Calculated properties

CeCu2Si2 (space group I4/mmm), (100) face, film thickness 8.1 Å by PBEsol -> work function 3.97 eV
FeNiPt2, (100)-oriented film, approx. thickness 9 Å, Co instead of the outermost Fe by HSE06 -> work function 4.81 eV
AgCa2Sn4Zn3 (space group C222), lead substituting for tin (Pb_{Sn}) (site 2 of 3), 1 out of 12 by HSE06 (remark: doubtful: it includes the strain energy of another functional's geometry) -> substitution energy 0.19 eV
Al2CuNiRu (space group I4mm), (100) face, film thickness 7.4 Å by r2SCAN -> surface energy 2.48 J/m²
ordered Sn0.4Si0.1Ge0.5 (space group Cm) by PBEsol -> density of states within about 0.4 eV of the Fermi level 0.102 states/eV per atom
CaNi2 (space group P6_3/mmc), (10-10) face, film thickness 13.0 Å by HSE03 -> work function 2.80 eV
Ge2Mn2Sr (space group Fmmm) by HSE06 -> density of states within about 0.4 eV of the Fermi level 0.300 states/eV per atom, spin polarisation near the Fermi level -23.91 %, largest spin moment on one atom 4.347 μB
Cd3SSeTe (space group Imm2), (100) face, film thickness 4.4 Å by HSE06@PBE -> calculated smallest direct gap 2.374 eV
Hf5N8Sc3 (space group R-3m), neutral vacant hafnium site (Va_{Hf}) (site 2 of 3), 32 atoms per supercell, pure elements as reference by OFR2 (remark: doubtful: it includes the strain energy of another functional's geometry) -> defect formation energy 3.05 eV
Rh4Pd, (001) film, about 14 Å thick ({110} on the underlying cubic axes), with Ir for the outermost Rh by HISS -> work function 5.14 eV
Pd5InSe (space group P4/mmm), Sc substituting for In, 1 in 4 by r2SCAN -> density of states within about 0.4 eV of the Fermi level 0.399 states/eV per atom
K2MoO2S2 (space group C2/c), (001) face, film thickness 12.3 Å by HSE06 -> calculated band gap 3.29 eV
Mn2Rh3Sb (space group P-3m1) by PBEsol -> volume 14.6 Å³ per atom
Ca2Hf3O8 (space group C2/m), (100) face, film thickness 15.7 Å by OFR2 -> electron affinity 0.50 eV
V2AlC MAX phase (space group P63/mmc) by PBEsol -> density of states within about 0.4 eV of the Fermi level 0.537 states/eV per atom
Hf2Zr3TiFeSe2 (space group Cm) by HSE06 -> density of states within about 0.4 eV of the Fermi level 0.483 states/eV per atom